Simulation summary

ScSb3Se6 (R-3m), R3m configuration, 0% heteroatomic pairs by r2SCAN+rVV10 => density 5.534 g cm⁻³, mean NN distance 2.787 Å, unit-cell parameter a 3.983 Å, length of lattice vector c 115.9 Å
Ti4VN4 (I4/m) by r2SCAN => elastic stiffness coefficient c33 523.0 GPa, elastic stiffness coefficient c44 145.5 GPa, isotropic Poisson ratio (VRH) 0.234, aggregate compressional wave velocity V_P 9.310 km s⁻¹, isotropic aggregate V_S 5.484 km s⁻¹, elastic Debye temperature θ_D 835.1 K